First-principles data

formula; symmetry; system; experiment; theory; result
potassium magnesium hafnium oxide K2MgHfO4; C2/m, No. 12; -; -; DFT (PBEsol); theoretical band gap 3.72 eV
cesium sodium nickel fluoride Cs2NaNiF6; Fm-3m, No. 225; -; -; DFT (PBEsol); "density 4.825 g/cm³; mean distance to the nearest neighbour 2.179 Å; lattice constant a 8.596 Å; mean distance from the Ni site to its 6 nearest neighbours 1.898 Å"
Cu; Fm-3m; -; bulk modulus 131 GPa (approximate); EAM (force field); bulk modulus 138 GPa
SnGeSb4Te8; -; sheet, +1% uniaxial strain along a shortest lattice vector; -; rev-vdW-DF2; hole mass (harmonic mean over directions) 0.414 m_e